DFT results

1. trigonal NaMnTiI6 (space group P312): r²SCAN+U+rVV10 (remark: the magnetic order is undecided) net magnetization 0.67 μ_B/atom
2. SmMoTe5 (space group P-1): DFT-r2SCAN formation energy -0.73 eV atom⁻¹
3. MgCuGe (space group Pnma): DFT-r2SCAN exothermicity of the O2 uptake reaction 10.84 eV per molecule, relative mass taken up as O2 in the first step 3.3 %
4. trigonal RaBa3Nb2O9 (space group P321): DFT-r2SCAN formation energy -3.10 eV atom⁻¹
5. Li2AgCuF6 (space group R-3): DFT-HSE06 calculated energy gap 2.24 eV
6. CdSiAs2 (space group Pna21): r²SCAN+rVV10 formation energy -0.18 eV atom⁻¹ [observed: CdSiAs2 (I-42d): formation enthalpy = -0.193 eV/atom]
7. tetragonal RbMn2S2 (space group I4/mmm): DFT-PBE cell volume per atom 21.0 Å3/atom
8. orthorhombic LuBiO3 (space group Pnma): r²SCAN+rVV10 calculated Eg^dir 0.67 eV
9. cubic Ca3GdMg4 (space group Im-3m): DFT-PBE cell volume per atom 30.2 Å3/atom
10. C40 niobium disilicide (space group P6422): DFT-PBE formation energy -0.56 eV atom⁻¹ [observed: formation enthalpy = -138.2 kJ/mol]
11. monoclinic Ca3Al2P4 (space group C2/c): DFT-r2SCAN formation energy -1.19 eV atom⁻¹
12. monoclinic Cs2NaAcI6 (space group P21/c): DFT-HSE06 calculated energy gap 4.95 eV
13. rhombohedral BaSrPI (space group R-3m): DD-RSH-CAM with spin-orbit coupling calculated smallest vertical gap relative to the band gap Eg, both from DD-RSH-CAM 0.02 eV
14. monoclinic PbVF7 (space group Pm): r²SCAN+U net magnetization 0.00 μ_B/atom
15. rhombohedral NaRhSnBr6 (space group R3): vdW-DF-cx net magnetization 0.00 μ_B/atom
16. rhombohedral TiP2O6 (space group R-3), gap: G0W0, wavelength: 589, thickness: 500: an independent-particle absorption spectrum (r²SCAN+rVV10, shifted to G0W0's gap) calculated offset of the absorption edge above Eg 0.08 eV, n(589 nm) 1.89, birefringence at 589 nm 0.042